When Ta2Cr3NbC6 [Pmmm] (+1.5% uniaxial strain along [010], other dimensions held) is calculated with PET-OMat-S (machine-learned potential), the energy relative to the unstrained structure is 3.496 meV/atom and the applied uniaxial stress (σ > 0 for tension) is 6.830 GPa.

When orthorhombic InGaAl4P6 [C222, No. 21] (under uniaxial strain of +1.5% in the [010] direction, other dimensions fixed) is calculated with WC (remark: doubtful), the m_e* is 0.35 m_0.

When orthorhombic GaY5N6 [Amm2, No. 38] is calculated with PET-MAD-S 1.6 (machine-learned potential), the lowest optical phonon frequency at Γ (imaginary shown as negative) is -242.2 cm⁻¹.

When SiSn [Pm-3m] is calculated with LAK, the theoretical E_gap is 0.00 eV.

We ran PBE0 on anti-litharge CuI (under uniaxial strain of +1% in the [110] direction) and found that its theoretical E_gap is 3.46 eV. Experimentally, unstrained CuI (F-43m) has a band gap of 3.1 eV (approximate value).

We ran Stillinger-Weber (force field) on rhombohedral Zn5Se2Te3 [R3m, No. 160] and found that its lowest optical phonon frequency at Γ (imaginary shown as negative) is 39.55 cm⁻¹.

When a 2D sheet of Sc2Te3 is calculated with DFT (PBE), the m_e* is 0.51 m_0.

When half-Heusler LiMgP [F-43m, No. 216] (under uniaxial strain of -0.5% in the [110] direction) is calculated with HSE06@PBE, the theoretical min. direct gap is 3.349 eV.

When trigonal In2Al5BN8 [P3m1, No. 156] (3 GPa) is calculated with PET-MAD-S 1.6 (machine-learned potential), the atomic volume is 10.9 Å³/atom.

We ran SevenNet-l3i5 (machine-learned potential) on rhombohedral Li2TaNbO6 [R3, No. 146] and found that its E_f is -2.59 eV/atom.

When trigonal Cd2HgS3 [P3m1, No. 156] is calculated with Stillinger-Weber (force field), the isotropic shear modulus μ (Hill approximation) is 35.15 GPa, the Young's modulus (Voigt–Reuss–Hill average) is 89.03 GPa, the c11 is 113.6 GPa, the c12 is 39.61 GPa, the c13 is 36.77 GPa and the c33 is 117.9 GPa.

When cubic VCo3N [Pm-3m, No. 221] (+1.5% (001) biaxial strain) is calculated with RPBE, the theoretical E_gap is 0.00 eV.